{"compound": "amorphous HfO2 with 6.7 OH per 100 Å² of surface", "system": "reaction HfCl4 → HfCl3* + Cl* at a full inhibitor layer of benzoic acid (bound by PhCOOH + OH* → C7H5O2* + H2O; 5.0 per nm²), in-plane cell area 1.19 nm², pressure of the gas 10 Pa", "method": "transition-state theory on rev-vdW-DF2//r²SCAN+rVV10", "remark": "not checked against measurements; a higher saddle may lie on the way; one patch of a glass that a learned potential made; the product can fall back, so it assumes a further step that takes 1 s; with estimated vibrations", "log10 of the net rate per site in s⁻¹, ignoring competing reactions (150 °C)": -43.4, "log10 of the net rate per site in s⁻¹, ignoring competing reactions (250 °C)": -37.7, "log10 of the net rate per site in s⁻¹, ignoring competing reactions (350 °C)": -33.8}
{"compound": "amorphous SiO2 with 4.1 OH per nm²", "system": "reaction Co(CO)3(NO) → Co(CO)2(NO)* + CO at a full inhibitor layer of (dimethylamino)trimethylsilane (bound by SiMe3(NMe2) + H* → SiC3H9* + C2H7N; 2.8 per nm²), less one molecule per cell,, 1.45 nm² cell, gas at 10 Pa", "method": "transition-state theory on optB88-vdW//r²SCAN+rVV10", "remark": "not checked against measurements; from a constrained structure, not a true saddle; one patch of a glass that a learned potential made; the slab has a lower form; with estimated vibrations", "log10 of the net rate per site in s⁻¹, ignoring competing reactions (150 °C)": -8.7, "log10 of the net rate per site in s⁻¹, ignoring competing reactions (250 °C)": -6.9, "log10 of the net rate per site in s⁻¹, ignoring competing reactions (350 °C)": -5.7}
{"compound": "Ru (10-10), bare", "system": "reaction C5H14NSi* → CH2* + C4H12NSi* at a full inhibitor layer of (dimethylamino)trimethylsilane (bound by SiMe3(NMe2) → SiC5H14N* + ½ H2; 2.2 per nm²), 0.92 nm² supercell", "method": "transition-state theory on optB88-vdW//r²SCAN+rVV10", "remark": "r2SCAN+rVV10 missed its lab check on layers' densities and losses; faster ways of decomposing weren't searched; its electronic state is in doubt; r2SCAN+rVV10's magnetism here may be an artefact; the product can fall back, so it assumes a further step that takes 1 s; the products may lie far above their lowest places; with estimated vibrations", "log10 of the net rate per site in s⁻¹, ignoring competing reactions (150 °C)": 2.4, "log10 of the net rate per site in s⁻¹, ignoring competing reactions (250 °C)": 1.8, "log10 of the net rate per site in s⁻¹, ignoring competing reactions (350 °C)": 1.3, "log10 of the net rate per site in s⁻¹, ignoring competing reactions (450 °C)": 1.0}
{"compound": "TiN(100) (clean surface)", "system": "reaction [C8H18O3P]* + Mo(CO)6 → [C8H18O3P]Mo(CO)5* + CO at a full inhibitor layer of octylphosphonic acid (bound by OctPO3H2 → PC8H18O3* + ½ H2; 5.0 per nm²), in-plane cell area 1.78 nm², pressure of the gas 10 Pa", "method": "transition-state theory on rev-vdW-DF2//r²SCAN+rVV10", "remark": "not checked against measurements; from a constrained structure, not a true saddle; its electronic state is in doubt; the final products' energy is unknown; with estimated vibrations", "log10 of the net rate per site in s⁻¹, ignoring competing reactions (150 °C)": -47.4, "log10 of the net rate per site in s⁻¹, ignoring competing reactions (250 °C)": -38.7, "log10 of the net rate per site in s⁻¹, ignoring competing reactions (350 °C)": -32.8}
{"compound": "bare Cu(111)", "system": "reaction [C4H9S]* + Ru(EtCp)(dmpd) → dmpd* + [C4H9S]Ru(EtCp) (Ru(EtCp)(dmpd) = (2,4-dimethylpentadienyl)(ethylcyclopentadienyl)ruthenium) at a full inhibitor layer of butanethiol (bound by BuSH → C4H9S* + ½ H2; 6.1 per nm²), 1.48 nm² cell, gas at 10 Pa", "method": "transition-state theory on rev-vdW-DF2//r²SCAN+rVV10", "remark": "not checked against measurements; a surface atom is drawn up, over an unknown barrier; an inhibitor lifts off the surface, over an unknown barrier; from a constrained structure, not a true saddle; its electronic state is in doubt; the final products' energy is unknown; with estimated vibrations", "log10 of the net rate per site in s⁻¹, ignoring competing reactions (150 °C)": -51.9, "log10 of the net rate per site in s⁻¹, ignoring competing reactions (250 °C)": -42.2, "log10 of the net rate per site in s⁻¹, ignoring competing reactions (350 °C)": -35.6}
{"compound": "bare Mo(110)", "system": "reaction C5H13O2Si* → C3H7* + C2H6O2Si* at a full inhibitor layer of trimethoxy(propyl)silane (bound by Si(nPr)(OMe)3 → SiC5H13O2* + CH2O* + ½ H2; 2.0 per nm²), 1.54 nm² cell", "method": "transition-state theory on rev-vdW-DF2//r²SCAN+rVV10", "remark": "r2SCAN+rVV10 missed its lab check on layers' densities and losses; a higher saddle may lie on the way; other bonds change too; the product can fall back, so it assumes a further step that takes 1 s; the products may lie far above their lowest places; with estimated vibrations", "log10 of the net rate per site in s⁻¹, ignoring competing reactions (150 °C)": -3.0, "log10 of the net rate per site in s⁻¹, ignoring competing reactions (250 °C)": -2.5}
{"compound": "Rh (111), bare", "system": "reaction Ru(tmm)(CO)3 → C7H5O3Ru* + H* (by C-H scission; Ru(tmm)(CO)3 = tricarbonyl(trimethylenemethane)ruthenium) at a full inhibitor layer of aniline (bound by aniline → C6H6N* + ½ H2; 3.0 per nm²), in-plane cell area 0.99 nm², pressure of the gas 10 Pa", "method": "transition-state theory on rev-vdW-DF2//r²SCAN+rVV10", "remark": "not checked against measurements; assumes that the H is carried off; its electronic state is in doubt; r2SCAN+rVV10's magnetism here may be an artefact; with estimated vibrations", "log10 of the net rate per site in s⁻¹, ignoring competing reactions (150 °C)": -16.7, "log10 of the net rate per site in s⁻¹, ignoring competing reactions (250 °C)": -14.0, "log10 of the net rate per site in s⁻¹, ignoring competing reactions (350 °C)": -12.1}
{"compound": "OH-covered wurtzite CoO(0001) (5.7 bridging OH/nm²) as a model for the native oxide on Co", "system": "reaction Si(nPr)(OMe)3 → Si(nPr)(OMe)2* + OMe* (Si(nPr)(OMe)3 = trimethoxy(propyl)silane), in-plane cell area 1.40 nm², pressure of the gas 10 Pa", "method": "transition-state theory on HSE06-D3(BJ)//r²SCAN+rVV10", "remark": "r2SCAN+rVV10 missed its lab check on sticking probabilities; a higher saddle may lie on the way; a lower path may exist; includes a rearrangement of the surface; the product can fall back, so it assumes a further step that takes 1 s; with estimated vibrations", "log10 of the net rate per site in s⁻¹, ignoring competing reactions (150 °C)": 1.9, "log10 of the net rate per site in s⁻¹, ignoring competing reactions (250 °C)": 0.5, "log10 of the net rate per site in s⁻¹, ignoring competing reactions (350 °C)": -1.3, "log10 of the net rate per site in s⁻¹, ignoring competing reactions (450 °C)": -3.6}
{"compound": "W (110), bare", "system": "reaction [C5H7O2]* + WF6 → F* + [C5H7O2]WF5* at a full inhibitor layer of acetylacetone (enol) (bound by Hacac → C5H7O2* + ½ H2; 2.7 per nm²), in-plane cell area 1.48 nm², pressure of the gas 10 Pa", "method": "transition-state theory on r²SCAN+rVV10", "remark": "not checked against measurements; the adsorbed precursor is ionized, so this holds only at about one per cell; the product can fall back, so it assumes a further step that takes 1 s; with estimated vibrations", "log10 of the net rate per site in s⁻¹, ignoring competing reactions (250 °C)": -11.9, "log10 of the net rate per site in s⁻¹, ignoring competing reactions (400 °C)": -12.1, "log10 of the net rate per site in s⁻¹, ignoring competing reactions (550 °C)": -12.2}
{"compound": "amorphous Al2O3 with 7.2 OH per 100 Å² of surface", "system": "reaction [C6H5N]H* + InCp → [C6H5N]In* + CpH (InCp = (cyclopentadienyl)indium) at a full inhibitor layer of aniline (bound by aniline + OH* → C6H6N* + H2O; 4.5 per nm²), less one molecule per cell,, in-plane cell area 1.11 nm², pressure of the gas 10 Pa", "method": "transition-state theory on HSE06-D3(BJ)//r²SCAN+rVV10", "remark": "not checked against measurements; one patch of a glass that a learned potential made; the slab has a lower form; with estimated vibrations", "log10 of the net rate per site in s⁻¹, ignoring competing reactions (150 °C)": -11.2, "log10 of the net rate per site in s⁻¹, ignoring competing reactions (250 °C)": -9.1, "log10 of the net rate per site in s⁻¹, ignoring competing reactions (350 °C)": -7.5}
{"compound": "amorphous TiO2 with 4.1 OH per nm²", "system": "reaction O-[C3H9Si]* + TiCl4 → O-TiCl3* + [C3H9Si]Cl at a full inhibitor layer of (dimethylamino)trimethylsilane (bound by SiMe3(NMe2) + H* → SiC3H9* + C2H7N; 3.4 per nm²), 1.46 nm² cell, gas at 10 Pa", "method": "transition-state theory on ωB97M-V//r²SCAN+rVV10", "remark": "not checked against measurements; one patch of a glass that a learned potential made; with estimated vibrations", "log10 of the net rate per site in s⁻¹, ignoring competing reactions (150 °C)": -5.6, "log10 of the net rate per site in s⁻¹, ignoring competing reactions (250 °C)": -4.1, "log10 of the net rate per site in s⁻¹, ignoring competing reactions (350 °C)": -3.6}
{"compound": "hexagonal-phase La2O3(0001) hydroxylated to 10.0 OH groups/nm²", "system": "reaction [C4H9S]* + Hf(NMe2)4 → NMe2* + [C4H9S]Hf(NMe2)3 (Hf(NMe2)4 = tetrakis(dimethylamido)hafnium) at a full inhibitor layer of butanethiol (bound by BuSH + OH* → C4H9S* + H2O; 5.8 per nm²), less one molecule per cell,, in-plane cell area 1.20 nm², pressure of the gas 10 Pa", "method": "transition-state theory on r²SCAN+rVV10", "remark": "not checked against measurements; from a constrained structure, not a true saddle; other bonds change too; the final products' energy is unknown; the slab has a lower form; the surface has many forms, and lower ones may exist; with estimated vibrations", "log10 of the net rate per site in s⁻¹, ignoring competing reactions (150 °C)": -48.6, "log10 of the net rate per site in s⁻¹, ignoring competing reactions (250 °C)": -40.9, "log10 of the net rate per site in s⁻¹, ignoring competing reactions (350 °C)": -35.6}